[rev-vdW-DF2] ordered W₀.₅Mo₀.₅Se₀.₂₅Te₁.₇₅ [No. 8], ε_biax = -1% in the (100) plane: strain energy E_s = 2.590 meV/atom, average in-plane stress (tensile positive) = -1.637 GPa
[r²SCAN+D3(BJ)] ZnIn₂Se₄ [No. 160], ε_biax = +3% in the (0001) plane: strain energy E_s = 15.05 meV/atom, average in-plane stress (tensile positive) = 2.966 GPa
[SevenNet-0 (machine-learned potential)] Zr₂Nb₂Ge₃ [No. 12], ε_biax = +0.75% in the (001) plane: strain energy E_s = 0.959 meV/atom, average in-plane stress (tensile positive) = 1.119 GPa
[MACE-MPA-0+D3(BJ) (machine-learned potential)] Sr₂Sc₂O₅ [No. 123], -2.25% (100) biaxial strain, out-of-plane dimension fixed: strain energy E_s = 10.76 meV/atom, average in-plane stress (tensile positive) = -5.628 GPa
[PET-OMat-S (machine-learned potential)] FePt₂Ga [No. 139], uniaxial [001] strain of -1%: strain energy E_s = 0.808 meV/atom, σ_uniaxial (tensile > 0) = -1.727 GPa
[MACE-MPA-0 (machine-learned potential)] Ta2SnO6 [C2/m], -2.4% biaxial strain in the (001) plane: strain energy E_s = 11.33 meV/atom, average in-plane stress (tensile positive) = -5.096 GPa
[PBEsol] NbMoCr₃C₂ [No. 8], uniaxial [001] strain of -2%: strain energy E_s = 2.157 meV/atom, σ_uniaxial (tensile > 0) = -3.089 GPa
[MACE-MPA-0 (machine-learned potential)] MnAgCuAl [No. 216], ε_biax = -1% in the (001) plane: strain energy E_s = 0.321 meV/atom, average in-plane stress (tensile positive) = -0.313 GPa
[PET-MAD-S 1.6 (machine-learned potential)] ZrPdSi [Pnma], +4.5% biaxial strain in the (001) plane: strain energy E_s = 54.22 meV/atom, average in-plane stress (tensile positive) = 11.15 GPa
[PBEsol] alpha-TeO₂ [No. 92], uniaxial [001] strain of -2%: strain energy E_s = 2.523 meV/atom, σ_uniaxial (tensile > 0) = -2.773 GPa
[LDA] ScF3 [Pm-3m], -3% uniaxial strain along [110]: strain energy E_s = 3.094 meV/atom, σ_uniaxial (tensile > 0) = -1.907 GPa
[r2SCAN] Ga2Al4N3P3 [Cm], +2% biaxial strain in the (100) plane: strain energy E_s = 9.379 meV/atom, average in-plane stress (tensile positive) = 4.948 GPa
[BEEF-vdW] ordered Ba₀.₅Ca₀.₅AgAs [No. 164], +1.5% strain along [112̄0], no Poisson relaxation: strain energy E_s = 1.758 meV/atom, σ_uniaxial (tensile > 0) = 1.473 GPa
[EAM (force field)] Ta₂Co [No. 140], ε_biax = -1% in the (110) plane: strain energy E_s = 2.538 meV/atom, average in-plane stress (tensile positive) = -2.617 GPa
[PET-MAD-S 1.6 (machine-learned potential)] InCuAl₂O₄ [No. 187], -2.25% strain along [112̄0], no Poisson relaxation: strain energy E_s = 5.581 meV/atom, σ_uniaxial (tensile > 0) = -7.605 GPa
[rev-vdW-DF2] TiTe₃ [No. 11], uniaxial [100] strain of +3% (remark: doubtful): strain energy E_s = 6.745 meV/atom
[r2SCAN] Ba₂TlPCl₂ [No. 187], ε_biax = +4.5% in the (0001) plane: strain energy E_s = 23.64 meV/atom, average in-plane stress (tensile positive) = 2.423 GPa
[r2SCAN] β-cristobalite SiO₂ [No. 122], under +2.25% shear between [100] and [001]: strain energy E_s = 0.730 meV/atom, shearing stress = 0.569 GPa
[MACE-MPA-0 (machine-learned potential)] Mn2CoGe [P4/mmm], +3% biaxial strain in the (001) plane: strain energy E_s = 8.075 meV/atom, average in-plane stress (tensile positive) = 3.247 GPa
[PET-OMAD-S (machine-learned potential)] Sn2Ge13Si [P3m1], +1.8% shear strain between [0001] and [11-20]: strain energy E_s = 0.719 meV/atom, shearing stress = 0.529 GPa
[PBEsol] UCdO₄ [No. 65], +2.4% strain along [001], no Poisson relaxation: strain energy E_s = 8.600 meV/atom, σ_uniaxial (tensile > 0) = 7.875 GPa
[PET-OMat-S (machine-learned potential)] β-TaNO [No. 14], under +0.75% shear between [001] and [010]: strain energy E_s = 0.205 meV/atom, shearing stress = 0.825 GPa
[PBEsol] delafossite CuAlO₂ [No. 166], uniaxial [0001] strain of +2%: strain energy E_s = 6.134 meV/atom, σ_uniaxial (tensile > 0) = 10.18 GPa
[CHGNet 0.3.0 (machine-learned potential)] LaNi [No. 63], ε_biax = -1% in the (001) plane: strain energy E_s = 0.477 meV/atom, average in-plane stress (tensile positive) = -0.318 GPa
[SevenNet-0 (machine-learned potential)] Ti₃VO₈ [No. 71], ε_biax = +0.75% in the (100) plane: strain energy E_s = 0.561 meV/atom, average in-plane stress (tensile positive) = 1.279 GPa
[WC] ZnSnP₁₄ [No. 62], uniaxial [010] strain of +3%: strain energy E_s = 7.892 meV/atom, σ_uniaxial (tensile > 0) = 4.308 GPa
[EAM (force field)] FePd4Ni4 [I4/mmm], +3% biaxial strain in the (110) plane, other dimensions held: strain energy E_s = 22.68 meV/atom, average in-plane stress (tensile positive) = 8.877 GPa
[PET-OMat-S (machine-learned potential)] Ti2SiGe [Pmmm], +3% shear strain between [001] and [100]: strain energy E_s = 1.982 meV/atom, shearing stress = 1.430 GPa
[SevenNet-0 (machine-learned potential)] Ag₂CuAu₉ [No. 12], +1.5% (100) biaxial strain, out-of-plane dimension fixed: strain energy E_s = 5.864 meV/atom, average in-plane stress (tensile positive) = 3.384 GPa
[PET-OMat-S (machine-learned potential)] ordered AlAs₀.₇₅Sb₀.₂₅ [No. 160], uniaxial [0001] strain of -1%: strain energy E_s = 0.925 meV/atom, σ_uniaxial (tensile > 0) = -1.169 GPa
[rigid-ion Morse (force field)] tetragonal rutile SnO₂, +1.6% strain along [110], no Poisson relaxation: strain energy E_s = 3.924 meV/atom, σ_uniaxial (tensile > 0) = 6.409 GPa
[rev-vdW-DF2] orthorhombic SiS2 [Ibam], -1% uniaxial strain along [001]: strain energy E_s = 1.066 meV/atom, σ_uniaxial (tensile > 0) = -1.262 GPa